a mean-field microkinetic model on r²SCAN+rVV10//rev-vdW-DF2 (worse than guessing on published processes) run on WSi2 thermal ALD with alternating WOF4 and Si3H8 pulses, WOF4 first, on Si-terminated tetragonal WSi2(112), doses: 10 Pa for 2 s then 100 Pa for 10 s, with 5 s purges (remark: this model missed its lab check; some by-products' volatility is assumed; saturation is unsure, as dense layers rebuild the surface; no growth of WSi2, with solid SiO2 favoured; that may be false, as this functional puts deposition too far uphill) finished: net Si atom uptake per ALD cycle at 100 °C = 0.00 atoms/nm², net W atom uptake per ALD cycle at 100 °C = 0.00 atoms/nm², net Si atom uptake per ALD cycle at 400 °C = 0.00 atoms/nm², net W atom uptake per ALD cycle at 400 °C = 0.00 atoms/nm²
a mean-field microkinetic model on optB88-vdW//rev-vdW-DF2 (worse than guessing on published processes) run on Ta(N(CH3)2)5/purge/SiHCl3/purge/H2/purge thermal ALD process for TaSi2 on TaSi2(10-12) (Si termination), doses: 10 Pa for 2 s then 100 Pa for 10 s then 100 Pa for 10 s, with 5 s purges (remark: this model missed its lab check; the model has no sink for the precursor's carbon, so any that stays limits growth; saturation is unsure, as dense layers rebuild the surface; no growth of TaSi2, with solid TaC favoured; that may be false, as this functional puts deposition too far uphill) finished: net Si atom uptake per ALD cycle at 200 °C = 0.00 atoms/nm², net Ta atom uptake per ALD cycle at 200 °C = 0.00 atoms/nm², net Si atom uptake per ALD cycle at 300 °C = -0.16 atoms/nm², net Ta atom uptake per ALD cycle at 300 °C = -0.078 atoms/nm²
a mean-field microkinetic model on RPBE//rev-vdW-DF2 (worse than guessing on published processes) run on thermal ALD of TiSi2 with TiI4 precursor followed by SiH3Cl co-reactant on TiSi2(021) (C49 phase, Si termination, a < c < b), doses: 10 Pa for 2 s then 100 Pa for 10 s, with 5 s purges (remark: this model missed its lab check; some by-products' volatility is assumed; etching; that may be false, as this functional puts deposition too far uphill; etching may be this functional's error) finished: net Si atom uptake per ALD cycle at 400 °C = -0.31 atoms/nm², net Ti atom uptake per ALD cycle at 400 °C = -0.16 atoms/nm²